Computed values

| Formula | Case | Method | Remark | ⁷¹Ga C_Q [MHz] | EFG asymmetry parameter η |
|---|---|---|---|---|---|
| InGaZnO<sub>4</sub> in a low-density amorphous state at 5.53 g/cm³ | Ga atom (bonded to 4 O; 3.04 Å from the defect) at an O vacancy holding one H (charge -1; as H on metal; the missing O was bonded to 2 In, 1 Ga and 1 Zn; nearest metals Zn at 1.6 Å, In at 2.0 Å, In at 2.7 Å, Ga at 3.3 Å and Zn at 3.4 Å) | DFT-r2SCAN | such values missed their lab check; a learned potential made the glass; metals trap two of the electrons, and in HSE06 such forms are almost never as stable as charge +1; includes a lasting rearrangement of the glass | -20.6 | 0.63 |